Relaxed structures from a DFT study of these cases:
- an As vacancy with added 2 H near the interface of Al2O3 on cation-terminated In0.5Ga0.5As(001)
- an As vacancy near the interface of Al2O3 on cation-terminated In0.5Ga0.5As(001)

They can include metastable forms and reference structures, such as a clean host or a free molecule. Learned potentials proposed many of the starting structures, and made any amorphous part.

A periodic cell (Al58As47Ga28H4In28O98, charge -3), relaxed in r2SCAN:
263
Lattice="11.849 0 0 0 11.7451 0 0.4268 0.5867 31.418" pbc="T T T"
In 0.463 0.131 0.049
Ga 9.186 3.126 0.058
O 7.914 10.617 0.119
In 11.401 6.589 0.322
In 6.169 0.076 0.447
Ga 2.656 3.513 0.396
Ga 2.906 9.178 0.877
Ga 8.941 9.262 0.925
As 7.602 1.92 1.628
As 4.167 5.103 1.611
As 10.185 4.747 1.713
As 1.619 1.744 1.834
As 7.378 7.586 1.76
As 1.441 7.579 1.9
As 10.492 10.868 1.879
As 4.397 10.702 2.006
In 5.819 3.514 2.903
Ga 8.929 0.448 3.212
In 11.847 3.293 3.168
Ga 8.763 6.224 3.224
Ga 2.866 6.138 3.338
In 11.858 9.252 3.347
Ga 2.973 0.45 3.389
In 5.984 9.074 3.355
As 10.223 1.914 4.734
As 4.428 1.968 4.666
As 7.435 4.725 4.673
As 10.218 7.693 4.7
As 7.561 10.687 4.716
As 1.511 4.722 4.806
As 4.231 7.712 4.766
As 1.648 10.658 4.823
In 5.948 0.424 6.149
In 11.829 0.412 6.175
Ga 2.986 3.309 6.176
Ga 8.831 3.33 6.181
In 5.892 6.239 6.155
In 11.802 6.271 6.218
Ga 8.889 9.189 6.162
Ga 2.975 9.189 6.275
As 7.512 7.716 7.633
As 1.613 1.861 7.652
As 7.515 1.856 7.702
As 4.325 4.775 7.675
As 10.207 4.785 7.671
As 1.573 7.727 7.715
As 4.352 10.702 7.67
As 10.25 10.654 7.654
Ga 2.967 0.408 9.119
Ga 8.905 0.376 9.127
In 11.846 3.322 9.111
Ga 2.956 6.232 9.121
Ga 8.868 6.258 9.116
In 5.931 9.193 9.104
In 5.92 3.331 9.169
In 11.829 9.221 9.17
As 10.287 1.836 10.614
As 4.314 1.851 10.637
As 1.594 4.778 10.608
As 7.544 4.805 10.625
As 4.338 7.694 10.568
As 10.257 7.682 10.611
As 7.534 10.645 10.586
As 1.564 10.756 10.605
Ga 2.933 9.204 11.919
Ga 8.877 9.15 12.035
In 5.983 0.408 12.063
Ga 2.925 3.305 12.096
Ga 8.946 3.337 12.056
In 11.874 6.235 12.113
In 5.944 6.261 12.093
In 11.888 0.478 12.206
As 4.307 10.615 13.371
As 7.588 1.901 13.522
As 4.349 4.739 13.519
As 1.614 7.829 13.465
As 10.241 10.605 13.486
As 10.321 4.729 13.613
As 7.549 7.71 13.575
As 1.552 2.037 13.756
Ga 2.961 0.301 14.828
Ga 3.062 6.364 14.809
Ga 8.943 0.369 14.928
In 5.904 9.256 14.917
In 5.917 3.266 15.04
Ga 8.952 6.204 15.038
In 11.687 9.058 15.022
In 11.761 3.492 15.506
H 1.984 5.697 15.757
As 4.542 1.417 16.313
As 1.59 10.567 16.259
As 7.448 10.793 16.334
As 4.508 7.591 16.358
As 7.659 4.556 16.519
As 10.372 1.514 16.595
As 10.37 7.454 16.644
H 2.751 4.266 17.278
Ga 2.819 8.847 17.513
Ga 8.762 9.1 17.462
In 0.838 5.473 17.561
Ga 3.237 2.819 17.705
In 6.402 6.431 17.776
Ga 8.88 2.788 18.031
In 0.527 0.352 18.078
O 1.492 7.543 18.092
In 6.104 0.349 18.311
O 7.39 8.139 18.378
O 1.705 2.05 18.557
O 7.869 1.456 18.951
O 4.544 3.175 19.005
H 9.587 3.727 19.046
O 3.035 9.841 18.997
O 8.787 10.12 19.127
O 3.574 5.909 19.467
O 4.354 0.612 19.604
O 0.862 4.593 19.62
Al 0.951 8.172 19.624
O 5.833 10.24 19.713
Al 4.755 4.714 19.789
O 6.22 5.742 19.794
O 11.379 9.18 19.801
Al 7.282 9.257 19.758
Al 1.254 2.913 20.02
O 11.738 11.639 20
Al 10.226 10.595 20.118
Al 4.095 10.663 20.087
Al 4.453 2.129 20.602
O 11.867 6.986 20.624
Al 8.083 1.4 20.758
O 11.567 2.455 20.758
O 2.289 8.169 20.835
O 6.342 2.092 20.942
Al 3.235 6.72 20.926
O 9.66 0.466 21.1
O 2.693 2.874 21.061
Al 0.568 5.445 21.124
O 7.273 8.159 21.195
Al 6.299 6.647 21.346
O 4.868 3.948 21.404
Al 10.97 8.35 21.43
O 8.636 3.038 21.492
O 9.6 9.596 21.501
Al 11.511 0.799 21.627
O 3.259 10.506 21.749
Al 10.379 3.225 21.881
Al 6.779 3.61 21.92
O 2.226 5.567 21.895
O 7.434 11.829 21.917
O 4.649 6.888 21.962
O 11.054 4.86 22.124
O 4.372 1.077 22.187
O 7.023 5.371 22.346
Al 2.202 9.148 22.332
O 1.343 0.857 22.366
Al 3.164 4.023 22.415
O 9.898 7.357 22.483
Al 8.495 8.529 22.538
O 0.391 9.038 22.508
Al 6.064 0.994 22.601
Al 9.066 11.389 22.784
Al 2.935 11.961 22.834
O 10.941 11.403 23.042
O 11.107 2.255 23.182
O 6.594 2.618 23.364
Al 10.39 5.955 23.412
O 1.691 3.696 23.584
O 2.908 8.033 23.56
O 4.229 4.716 23.684
O 8.586 9.909 23.724
Al 1.162 1.996 23.767
Al 3.864 6.516 23.787
O 7.629 7.624 23.846
Al 11.911 10.209 23.826
O 8.92 1.101 23.907
Al 7.418 5.908 24.008
O 1.9 10.32 24.014
O 9.069 5.092 24.163
O 2.883 1.238 24.339
O 11.829 6.293 24.399
O 6.257 12.117 24.359
Al 7.418 1.689 24.584
Al 1.265 5.045 24.718
Al 10.409 1.589 24.839
O 5.295 6.751 24.768
Al 2.474 8.936 25.029
Al 8.21 8.866 25.135
O 12.182 1.355 25.182
Al 5.128 4.665 25.237
O 6.903 4.743 25.213
O 2.7 5.897 25.242
O 11.098 9.499 25.216
O 6.397 9.475 25.399
O 9.537 7.504 25.537
Al 8.654 4.06 25.644
O 10.348 3.276 25.708
Al 11.474 7.714 25.678
Al 6.13 11.157 25.843
Al 3.775 1.441 25.866
O 4.714 3.006 25.941
Al 5.437 8.097 25.929
O 7.924 2.455 26.031
O 1.317 8.267 26.149
O 3.778 8.743 26.167
O 9.829 12.152 26.215
O 1.114 4.246 26.291
O 4.634 11.767 26.514
O 8.648 9.635 26.707
Al 10.349 10.432 26.699
Al 0.818 0.986 26.812
O 4.626 5.322 26.921
Al 2.696 5.07 27.027
O 11.227 6.547 27.05
O 12.168 11.111 27.043
O 2.466 1.458 27.095
Al 11.489 3.611 27.066
Al 9.461 6.609 27.054
O 6.667 7.413 27.057
O 8.873 4.968 27.161
O 7.01 11.992 27.17
Al 8.551 1.163 27.31
Al 2.657 8.072 27.567
Al 4.961 3.618 27.721
O 11.63 2.01 27.819
O 1.973 6.424 27.966
Al 5.721 6.277 28.14
Al 7.668 8.769 28.058
O 3.196 3.771 28.19
O 10.869 9.411 28.225
O 4.231 7.544 28.341
Al 5.473 12.047 28.346
O 4.98 2.042 28.45
O 8.998 2.546 28.417
O 6.433 4.525 28.402
O 6.083 9.653 28.434
Al 12.167 6.175 28.477
O 8.929 7.417 28.457
Al 8.203 4.11 28.615
Al 0.408 10.386 28.625
Al 3.145 1.922 28.742
O 11.827 4.448 28.655
O 2.007 9.489 28.667
O 9.298 11.951 28.774
O 3.768 11.852 29.116
Al 10.579 1.401 29.171
Al 10.022 8.438 29.49
Al 5.23 8.496 29.451
O 8.461 9.452 29.526
O 6.235 7.058 29.715
O 11.49 7.174 29.698
O 11.793 11.755 29.689
Al 3.065 10.437 29.758
Al 8.127 11.117 29.789
O 6.574 11.994 29.807
O 1.794 2.113 29.894
Al 0.704 3.508 30.02
O 8.773 4.657 30.161
O 10.988 2.603 30.557
O 4.189 9.327 30.593
H 4.107 3.413 30.831
O 1.461 4.691 31.055
O 10.425 8.785 31.223
O 2.159 10.791 31.221
In 7.077 5.923 31.401

A periodic cell (Al58As47Ga28H4In28O98, charge -1), relaxed in r2SCAN:
263
Lattice="11.849 0 0 0 11.7451 0 0.4268 0.5867 31.418" pbc="T T T"
In 6.536 5.636 0.021
In 0.473 0.127 0.054
Ga 9.11 3.147 0.103
O 7.88 10.596 0.127
Ga 2.67 3.334 0.252
In 11.453 6.604 0.272
In 6.148 0.076 0.458
Ga 2.919 9.191 0.85
Ga 8.987 9.283 0.846
As 4.39 4.769 1.525
As 7.657 1.833 1.66
As 10.263 4.73 1.669
As 7.537 7.488 1.749
As 1.68 1.692 1.831
As 1.558 7.495 1.832
As 10.553 10.801 1.88
As 4.428 10.655 2.005
In 0.057 3.246 3.143
In 5.933 3.296 3.088
Ga 9.031 0.391 3.232
Ga 3.114 6.119 3.202
Ga 8.891 6.103 3.253
In 6.007 8.993 3.295
In 0.09 9.145 3.322
Ga 3.014 0.377 3.402
As 1.693 4.684 4.646
As 7.639 10.578 4.634
As 4.467 1.833 4.725
As 10.309 1.869 4.728
As 7.525 4.664 4.702
As 4.339 7.629 4.748
As 10.303 7.608 4.681
As 1.689 10.581 4.802
In 0.101 6.178 6.145
Ga 8.966 9.116 6.144
In 6.044 0.287 6.156
In 11.895 0.347 6.185
Ga 3.046 3.265 6.166
Ga 8.922 3.265 6.205
In 5.981 6.171 6.191
Ga 3.028 9.121 6.252
As 1.671 1.817 7.628
As 10.326 4.729 7.627
As 7.588 7.673 7.622
As 10.303 10.59 7.63
As 7.584 1.779 7.673
As 4.383 4.714 7.662
As 1.641 7.659 7.681
As 4.413 10.61 7.653
Ga 8.963 0.312 9.128
Ga 3.031 0.353 9.098
In 11.91 3.26 9.127
Ga 3.016 6.176 9.122
Ga 8.967 6.208 9.086
In 5.991 9.125 9.123
In 5.978 3.254 9.156
In 11.887 9.154 9.152
As 4.365 1.792 10.617
As 10.334 1.778 10.601
As 1.649 4.732 10.599
As 7.611 4.755 10.568
As 4.387 7.636 10.563
As 10.317 7.63 10.597
As 7.582 10.599 10.579
As 1.613 10.707 10.568
Ga 2.976 9.164 11.91
Ga 8.989 3.293 12.042
Ga 8.926 9.101 12.029
In 6.027 0.357 12.07
Ga 2.975 3.254 12.092
In 6.009 6.198 12.075
In 11.928 6.188 12.12
In 11.939 0.423 12.2
As 4.339 10.576 13.366
As 7.62 1.871 13.51
As 4.398 4.697 13.5
As 1.653 7.799 13.456
As 10.281 10.562 13.474
As 10.353 4.689 13.596
As 7.584 7.671 13.557
As 1.585 1.999 13.74
Ga 3.095 6.319 14.795
Ga 2.989 12.012 14.827
Ga 8.969 0.328 14.913
In 5.929 9.207 14.916
In 5.949 3.232 15.047
Ga 8.982 6.167 15.028
In 11.722 9.026 15.029
In 11.778 3.461 15.51
H 1.996 5.642 15.709
As 4.543 1.409 16.321
As 1.618 10.543 16.261
As 7.453 10.778 16.316
As 4.522 7.548 16.356
As 7.69 4.535 16.514
As 10.381 1.479 16.587
As 10.38 7.431 16.638
H 2.734 4.257 17.282
Ga 2.841 8.818 17.523
Ga 8.765 9.089 17.455
In 0.842 5.461 17.561
Ga 3.225 2.81 17.712
In 6.43 6.408 17.776
Ga 8.89 2.757 18.028
O 1.484 7.537 18.087
In 0.538 12.077 18.073
In 6.098 0.342 18.315
O 7.393 8.132 18.374
O 1.686 2.048 18.561
O 7.846 1.461 18.958
O 4.526 3.183 19.009
H 9.611 3.686 19.042
O 3.076 9.832 18.985
O 8.774 10.127 19.109
O 3.544 5.917 19.458
O 4.345 0.624 19.615
O 0.83 4.596 19.621
Al 0.91 8.165 19.61
Al 7.277 9.26 19.747
O 5.843 10.265 19.711
Al 4.728 4.726 19.786
O 6.199 5.748 19.795
O 11.353 9.188 19.789
Al 1.228 2.917 20.023
O 11.713 11.648 19.992
Al 10.2 10.604 20.108
Al 4.095 10.676 20.092
Al 4.432 2.143 20.607
O 11.827 6.991 20.62
Al 8.053 1.426 20.766
O 11.545 2.467 20.782
O 2.25 8.184 20.82
Al 3.201 6.737 20.91
O 6.316 2.118 20.958
O 9.633 0.487 21.101
O 2.668 2.886 21.063
Al 0.533 5.453 21.122
O 7.246 8.175 21.195
Al 6.27 6.665 21.34
O 4.838 3.973 21.407
Al 10.938 8.362 21.425
O 8.608 3.063 21.502
O 9.573 9.608 21.49
Al 11.488 0.8 21.607
O 3.229 10.531 21.745
Al 10.351 3.241 21.892
Al 6.753 3.643 21.926
O 2.194 5.588 21.892
O 4.615 6.909 21.952
O 7.412 11.874 21.95
O 11.016 4.88 22.131
O 4.344 1.104 22.207
Al 2.171 9.17 22.312
O 1.304 0.881 22.377
Al 3.135 4.043 22.407
O 6.993 5.404 22.363
O 9.863 7.381 22.493
Al 8.466 8.56 22.536
O 0.359 9.061 22.502
Al 6.036 1.036 22.622
Al 9.04 11.44 22.797
Al 2.901 11.985 22.838
O 10.912 11.44 23.042
O 11.069 2.315 23.226
O 6.566 2.666 23.384
Al 10.348 5.973 23.412
O 1.662 3.723 23.587
O 2.878 8.062 23.55
O 4.194 4.744 23.681
O 8.567 9.949 23.721
Al 1.109 2.03 23.768
Al 3.838 6.546 23.756
Al 11.882 10.238 23.811
O 8.893 1.141 23.943
O 7.596 7.673 23.863
Al 7.372 5.954 24.024
O 1.867 10.346 24.013
O 9.028 5.149 24.218
O 2.838 1.254 24.355
O 11.786 6.329 24.401
O 6.226 12.173 24.395
Al 7.391 1.742 24.604
Al 1.226 5.08 24.702
O 5.268 6.786 24.748
Al 10.367 1.659 24.869
Al 2.441 8.96 25.016
Al 8.191 8.92 25.129
O 12.14 1.436 25.216
Al 5.083 4.691 25.227
O 6.857 4.794 25.247
O 2.659 5.93 25.232
O 11.068 9.548 25.216
O 6.377 9.53 25.418
O 9.495 7.565 25.564
Al 8.589 4.122 25.702
Al 11.432 7.753 25.667
O 10.281 3.338 25.769
Al 3.732 1.469 25.87
Al 5.417 8.138 25.89
Al 6.111 11.212 25.873
O 4.658 3.045 25.955
O 7.871 2.507 26.07
O 1.282 8.304 26.15
O 3.75 8.763 26.163
O 1.069 4.295 26.294
O 9.791 12.232 26.271
O 4.611 11.818 26.554
O 8.624 9.695 26.711
Al 10.325 10.494 26.682
Al 0.777 1.046 26.829
O 4.566 5.367 26.907
Al 2.651 5.111 26.998
O 11.18 6.568 27.035
O 2.43 1.497 27.117
Al 11.456 3.66 27.078
Al 9.415 6.645 27.058
O 6.609 7.464 27.079
O 12.133 11.17 27.051
O 8.777 5.026 27.248
O 6.982 12.045 27.22
Al 8.501 1.262 27.361
Al 2.624 8.111 27.547
Al 4.888 3.67 27.719
O 11.586 2.067 27.862
O 1.952 6.466 27.957
Al 7.661 8.827 28.042
Al 5.631 6.33 28.12
O 3.132 3.821 28.199
O 10.852 9.45 28.21
Al 12.146 6.212 28.436
O 4.196 7.585 28.365
Al 5.439 12.125 28.354
O 4.942 2.108 28.472
O 8.859 2.658 28.537
O 6.311 4.61 28.459
O 8.895 7.45 28.475
O 6.096 9.704 28.455
Al 12.234 10.425 28.615
Al 8.054 4.211 28.714
O 11.782 4.499 28.673
O 1.985 9.532 28.662
Al 3.106 1.969 28.75
O 9.255 12.044 28.824
O 3.735 11.913 29.146
Al 10.566 1.43 29.216
Al 5.205 8.565 29.423
Al 10.022 8.473 29.462
O 8.466 9.493 29.528
O 6.182 7.103 29.746
O 11.467 7.184 29.675
Al 3.041 10.479 29.747
O 11.767 11.784 29.71
Al 8.084 11.152 29.783
O 6.533 12.034 29.834
O 1.746 2.146 29.915
Al 0.659 3.548 30.015
O 8.346 4.75 30.429
O 10.912 2.691 30.566
O 4.187 9.38 30.576
H 4.138 3.278 30.699
O 1.5 4.673 31.062
O 10.477 8.809 31.185
O 2.144 10.787 31.229

A periodic cell (Al58As47Ga28H4In28O98, net moment 1 μB), relaxed in r2SCAN:
263
Lattice="11.849 0 0 0 11.7451 0 0.4268 0.5867 31.418" pbc="T T T"
In 0.475 0.126 0.05
In 6.539 5.632 0.019
Ga 9.112 3.144 0.102
O 7.886 10.599 0.128
Ga 2.667 3.331 0.244
In 11.458 6.601 0.271
In 6.152 0.074 0.456
Ga 8.992 9.283 0.843
Ga 2.921 9.187 0.85
As 4.392 4.763 1.524
As 7.661 1.828 1.661
As 10.268 4.727 1.668
As 7.543 7.484 1.746
As 1.686 1.687 1.829
As 1.562 7.49 1.832
As 10.559 10.799 1.88
As 4.433 10.65 2.004
In 0.062 3.241 3.133
In 5.937 3.291 3.079
Ga 9.036 0.387 3.226
Ga 3.12 6.114 3.196
Ga 8.896 6.097 3.246
In 6.012 8.986 3.286
In 0.095 9.14 3.315
Ga 3.02 0.372 3.396
As 1.699 4.675 4.642
As 7.646 10.57 4.63
As 4.473 1.827 4.722
As 10.317 1.864 4.724
As 7.532 4.655 4.698
As 4.346 7.624 4.744
As 10.308 7.602 4.677
As 1.695 10.574 4.797
In 6.05 0.279 6.142
In 0.104 6.167 6.131
Ga 8.972 9.106 6.134
In 11.901 0.339 6.171
Ga 3.052 3.256 6.155
Ga 8.929 3.258 6.195
In 5.989 6.165 6.177
Ga 3.036 9.116 6.241
As 1.679 1.806 7.621
As 10.328 4.724 7.625
As 7.596 7.662 7.617
As 4.423 10.602 7.648
As 10.312 10.581 7.622
As 7.594 1.766 7.665
As 4.394 4.705 7.652
As 1.652 7.645 7.669
Ga 3.043 0.348 9.083
Ga 8.968 0.293 9.112
In 5.99 3.243 9.134
In 11.915 3.248 9.105
Ga 3.031 6.168 9.102
Ga 8.969 6.198 9.08
In 6.001 9.114 9.109
In 11.894 9.134 9.127
As 1.635 10.676 10.545
As 4.385 1.783 10.608
As 10.341 1.764 10.586
As 1.658 4.723 10.577
As 7.607 4.745 10.57
As 4.405 7.62 10.556
As 10.322 7.624 10.591
As 7.592 10.582 10.577
Ga 3.003 9.15 11.895
Ga 8.983 3.264 12.014
Ga 8.93 9.083 12.027
In 6.043 0.347 12.058
In 11.931 0.361 12.145
Ga 3.002 3.265 12.051
In 6.002 6.18 12.085
In 11.953 6.192 12.086
As 1.669 7.793 13.442
As 4.372 10.552 13.36
As 7.625 1.864 13.512
As 4.376 4.693 13.528
As 10.275 10.551 13.481
As 10.352 4.699 13.555
As 7.604 7.638 13.568
As 1.636 1.925 13.653
Ga 3.068 6.323 14.824
Ga 3.028 11.983 14.817
Ga 8.972 0.327 14.921
In 5.946 9.174 14.918
In 5.953 3.23 15.044
Ga 8.979 6.117 15.039
In 11.747 9.017 15.004
In 11.729 3.222 15.257
H 1.908 5.686 15.742
As 1.621 10.55 16.238
As 4.553 1.406 16.321
As 7.463 10.762 16.325
As 4.512 7.55 16.386
As 7.684 4.527 16.526
As 10.397 1.438 16.642
As 10.405 7.408 16.61
H 2.56 4.168 17.242
Ga 2.858 8.879 17.535
Ga 8.792 9.084 17.501
In 0.899 5.577 17.639
Ga 3.201 2.777 17.726
In 6.436 6.413 17.789
Ga 8.899 2.772 18.042
O 1.496 7.625 18.107
In 0.608 12.013 18.138
In 6.109 0.346 18.338
O 7.41 8.132 18.389
O 1.684 2.021 18.595
O 7.859 1.466 18.959
O 4.493 3.217 18.994
H 9.621 3.708 19.044
O 3.006 9.925 18.993
O 8.764 10.144 19.124
O 3.5 5.935 19.457
O 4.358 0.651 19.615
O 0.817 4.606 19.619
Al 0.93 8.235 19.64
O 5.817 10.259 19.696
Al 4.697 4.752 19.789
O 6.17 5.771 19.795
O 11.339 9.213 19.785
Al 7.266 9.268 19.762
Al 1.214 2.922 20.035
O 11.713 11.661 20.029
Al 10.19 10.629 20.135
Al 4.08 10.708 20.106
Al 4.431 2.173 20.615
O 11.848 7.021 20.611
Al 8.051 1.441 20.776
O 11.53 2.484 20.782
O 2.273 8.224 20.834
O 6.316 2.141 20.946
Al 3.187 6.754 20.925
O 9.625 0.497 21.111
O 2.658 2.904 21.065
Al 0.524 5.473 21.126
O 7.235 8.186 21.202
O 4.825 3.985 21.4
Al 6.26 6.676 21.352
Al 10.932 8.374 21.427
O 8.604 3.078 21.502
O 9.565 9.614 21.495
Al 11.476 0.829 21.645
O 3.234 10.555 21.758
Al 10.343 3.261 21.9
Al 6.752 3.654 21.929
O 2.181 5.601 21.894
O 7.399 11.882 21.944
O 4.606 6.91 21.955
O 11.009 4.9 22.132
O 4.341 1.129 22.203
Al 2.175 9.195 22.339
O 1.303 0.898 22.386
Al 3.122 4.056 22.416
O 6.986 5.412 22.363
O 9.861 7.388 22.488
Al 8.462 8.567 22.544
O 0.357 9.077 22.495
Al 6.03 1.045 22.63
Al 9.027 11.449 22.811
Al 2.902 12.01 22.843
O 10.902 11.447 23.057
O 11.063 2.309 23.216
O 6.559 2.671 23.381
Al 10.34 5.988 23.424
O 1.653 3.735 23.59
O 2.88 8.069 23.559
O 4.19 4.748 23.684
O 8.558 9.956 23.726
Al 1.114 2.04 23.783
Al 3.833 6.55 23.776
Al 11.875 10.241 23.818
O 8.88 1.154 23.943
O 7.596 7.676 23.863
Al 7.359 5.961 24.032
O 1.862 10.346 24.016
O 9.02 5.153 24.216
O 2.838 1.265 24.36
O 11.783 6.34 24.403
O 6.218 12.179 24.395
Al 7.379 1.752 24.614
Al 1.22 5.091 24.71
O 5.276 6.788 24.748
Al 10.361 1.659 24.872
Al 2.439 8.964 25.029
Al 8.188 8.922 25.136
O 12.135 1.442 25.219
Al 5.082 4.681 25.231
O 6.854 4.79 25.247
O 2.658 5.938 25.234
O 11.062 9.548 25.219
O 6.376 9.531 25.419
O 9.492 7.563 25.564
Al 8.588 4.125 25.703
Al 11.43 7.759 25.676
O 10.281 3.341 25.763
Al 3.732 1.468 25.88
Al 5.418 8.139 25.897
Al 6.107 11.212 25.874
O 4.661 3.04 25.957
O 7.869 2.511 26.076
O 1.28 8.308 26.159
O 3.751 8.761 26.17
O 1.069 4.298 26.297
O 9.786 12.232 26.266
O 4.607 11.812 26.555
O 8.623 9.695 26.716
Al 10.32 10.496 26.689
Al 0.773 1.047 26.833
O 4.566 5.364 26.906
Al 2.652 5.11 27.005
O 11.178 6.567 27.037
O 2.427 1.496 27.121
Al 11.453 3.662 27.078
Al 9.413 6.644 27.061
O 6.611 7.462 27.081
O 12.129 11.171 27.051
O 8.778 5.024 27.25
O 6.979 12.047 27.217
Al 8.499 1.26 27.363
Al 2.625 8.11 27.556
Al 4.89 3.668 27.724
O 11.582 2.068 27.863
O 1.951 6.464 27.961
Al 7.662 8.824 28.049
Al 5.632 6.328 28.122
O 3.133 3.819 28.202
O 10.852 9.448 28.211
Al 12.145 6.21 28.438
O 4.197 7.58 28.368
Al 5.439 12.121 28.358
O 4.942 2.104 28.473
O 8.862 2.654 28.541
O 6.312 4.608 28.461
O 8.896 7.448 28.478
O 6.096 9.702 28.457
Al 12.234 10.424 28.615
Al 8.055 4.208 28.715
O 11.78 4.499 28.674
O 1.984 9.532 28.666
Al 3.107 1.966 28.754
O 9.256 12.038 28.818
Al 10.561 1.431 29.216
O 3.736 11.912 29.15
Al 5.207 8.563 29.426
Al 10.024 8.471 29.464
O 8.467 9.49 29.535
O 6.185 7.102 29.748
O 11.467 7.182 29.676
Al 3.041 10.478 29.75
O 11.767 11.785 29.709
Al 8.087 11.15 29.783
O 6.537 12.032 29.834
O 1.747 2.147 29.92
Al 0.656 3.547 30.016
O 8.347 4.746 30.431
O 10.912 2.688 30.569
O 4.187 9.378 30.578
H 4.144 3.284 30.695
O 1.497 4.672 31.064
O 10.484 8.809 31.188
O 2.145 10.785 31.233
